At the PET-OMat-S (machine-learned potential) level, Zn₅MgNi₄Sr₂ [Cmmm, no. 65] shows an E_f of -0.2 eV per atom. According to r2SCAN meta-GGA, Bi₂Y₃S [P-3m1, no. 164] has a DOS near E_F (about ±0.2 eV) of 0.305 states/eV per atom. At the r2SCAN meta-GGA level, the (10-10) surface plane of MoTiN₂ [P-3m1, no. 164] (slab thickness = 4.9 Å) shows a DOS near E_F (about ±0.2 eV) of 0.500 states/eV per atom. According to DFT (PBEsol), Nb substituting for V in VRuPtNi [Pmmm] (1 in 8) has a DOS near E_F (about ±0.4 eV) of 0.920 states/eV per atom. At the HSE06 hybrid DFT level, the (001) surface of Rb [I4/mmm] (16.0 Å film) (remark: doubtful: it includes the strain energy of another functional's geometry) shows a surface energy per unit area of 0.1 J/m^2. According to r2SCAN meta-GGA, Fe incorporated on the Cu sublattice in 3R-AlCuO₂ (x_Fe = 25%) (remark: doubtful: the run may have ended in a false, metastable or unconverged electronic or spin state) has a mean dopant–neighbour distance over the 2 closest atoms of 1.871 Å. At the r2SCAN meta-GGA level, a neutral Mo antisite on the W site in MoWTaTi [F-43m, no. 216] (supercell of 32 atoms) shows an average outward displacement of the defect's nearest neighbors of -0.008 Å and a max. displacement of host atoms of 0.013 Å. At the optB88-vdW level, a neutral S vacancy (site 5 of 7) in W₂Ta₂S₇Te [P3m1, no. 156] (supercell of 36 atoms) shows a DOS near E_F (about ±0.4 eV) of 0.325 states/eV per atom. According to r2SCAN meta-GGA, a neutral P vacancy (next to 4 Al) in Al₂GaP₃ [P6₃mc, no. 186] (36-atom supercell, referenced to the pure elements) has an energy of formation of 4.7 eV. At the DFT (PBEsol) level, Zr incorporated on the Ti sublattice in CoFeVTi [F-43m, no. 216] (sublattice concentration 1/8) shows a substitution energy E_sub of 0.8 eV. According to DFT (PBEsol), FeSbO₄ [Cmmm, no. 65] (remark: doubtful: it relaxed to a cell whose proportions differ from the given one's by over 8%) has a bulk modulus B_0 of 177 GPa. According to r2SCAN meta-GGA, a neutral Hf antisite on the Ti site (next to 4 C and 2 N) in HfTiCN [Pmm2, no. 25] (supercell of 32 atoms) has a DOS near E_F (about ±0.4 eV) of 0.266 states/eV per atom. According to PET-OMat-S (machine-learned potential), the (001) surface of Pt4In [Imma] (13.9 Å film) has a surface energy per unit area of 1.4 J/m^2. At the HISS level, Al incorporated on the Sn sublattice (site 1 of 2) in Sn₆Ru₄Ca [I-42m, no. 121] (sublattice concentration 1/18) shows a DOS near E_F (about ±0.4 eV) of 0.427 states/eV per atom. At the HISS level, As incorporated on the P sublattice (site 2 of 3) in Al₄InN₂P₃ [R3m, no. 160] (x_As = 16.7%) (remark: doubtful: the result may have an error that comes from the set-up or the analysis) shows a calculated max. energy gap near E_F of 0.358 eV and a calculated HOMO-LUMO gap of 0.358 eV. According to r2SCANh, S incorporated on the O sublattice (site 1 of 3) in thortveitite-type Ca₂As₂O₇ (sublattice concentration 1/21) (remark: doubtful: the cell's symmetry or starting geometry may have kept it from a lower structure) has a calculated max. energy gap near E_F of 3.597 eV and a calculated HOMO-LUMO gap of 3.597 eV.